Formula  Symmetry  Case  Method  Result
Ba8Au5Ag  I-4  neutral Ba vacancy (next to 1 Ag and 2 Au), 28-atom cell  r²SCAN  mean radial displacement of the defect's first coordination shell (positive outward) 0.301 Å; maximum displacement of a host atom from its unrelaxed position 0.713 Å
Ti2Ni  Fd-3m  substitutional As impurity at the Ni site, 1 in 8  SOGGA  density of states within about 0.4 eV of the Fermi energy 1.359 states/eV per atom
Rb2HgSnTe4  I-42m  substitutional Ca impurity at the Rb site, 1 in 8  HSE  calculated largest Eg near the Fermi energy 1.053 eV; calculated electronic gap between occupied and empty levels 0.000 eV
GaSBr  Pmn2_1  2D form, 3 layers  HISS+SOC  calculated direct band gap 3.950 eV
RhSbS3  P2_1/m  2D form, 2 layers  HSE06+D3(BJ)  calculated direct band gap 1.157 eV
Mo3VSe3Te5  P3m1  neutral antisite vanadium on the Mo sublattice (site 2 of 3), 36-atom cell  rVV10  mean radial displacement of the defect's first coordination shell (positive outward) -0.050 Å; maximum displacement of a host atom from its unrelaxed position 0.081 Å
NbCo  P6_3/mmc  -  GGA-PBEsol  density of states within about 0.4 eV of the Fermi energy 1.204 states/eV per atom
V8Au  I4/mmm  -  vdW-DF3-opt1  calculated electronic band gap 0.00 eV
Cs2MoOCl5  I4mm  (100) surface, 7.2 Å film  HSE12s  ionisation energy 7.17 eV
Sc2ZrN3  -  film with its surfaces parallel to the (001) planes, about 10 Å thick ({110} on the underlying cubic axes)  DFT-LDA  density of states within about 0.2 eV of the Fermi energy 0.269 states/eV per atom
CuZr2Sb3  P-4m2  -  DFT-LDA  density of states within about 0.4 eV of the Fermi energy 0.537 states/eV per atom
Hf4GaC2Se  P-6m2  neutral C vacancy, 32-atom cell  r2SCAN+D3(BJ)-ATM  density of states within about 0.4 eV of the Fermi energy 0.309 states/eV per atom